{"compound": "AgTiGe2", "space_group": "P-1", "system": "(001) surface plane", "method": "DFT (r2SCAN)", "surface energy per unit area [J m⁻²]": 0.80}
{"compound": "Fe2TiSi", "space_group": "Fm-3m", "method": "DFT (PBEsol)", "bulk modulus [GPa]": 251}
{"compound": "Lu3Ni7B2", "space_group": "P63/mmc", "system": "(10-10) surface, no spin", "method": "DFT (r2SCAN)", "work function Φ [eV]": 3.74}
{"compound": "Mg2RhAgSb2", "space_group": "P21/m", "method": "r2SCAN+rVV10", "bulk modulus [GPa]": 81}
{"compound": "GaCu2", "space_group": "P-62m", "method": "DFT (r2SCAN)", "net magnetic moment μ [Bohr magnetons per atom]": 0.00}
{"compound": "AlGaS3", "space_group": "P321", "system": "(0001) surface plane", "method": "r2SCAN+rVV10", "ionization energy [eV]": 5.50}
{"compound": "CsCa8Ga9Ta2Si6TeO42", "space_group": "P1", "method": "r2SCANh", "atomic volume [Å3/atom]": 12.6}
{"compound": "InNi3", "space_group": "P6_3/mmc", "method": "DFT (r2SCAN)", "atomic volume [Å3/atom]": 12.7}
{"compound": "InAuMg2S4", "space_group": "Pmn2_1", "method": "DFT (r2SCAN)", "volumetric mass density [g/cc]": 4.33, "energy above the convex hull of competing phases [meV atom⁻¹]": 86, "E_coh [eV per atom]": 3.64}
{"compound": "HfLi2Te3", "space_group": "C2/m", "method": "r2SCAN+rVV10", "net magnetic moment μ [Bohr magnetons per atom]": 0.00}
{"compound": "Al2Ga2CuSb3Te2", "space_group": "I-4m2", "method": "DFT (r2SCAN)", "atomic volume [Å3/atom]": 28.4}
{"compound": "Ru2SmP2", "space_group": "I4/mmm", "method": "DFT (r2SCAN)", "atomic volume [Å3/atom]": 16.0}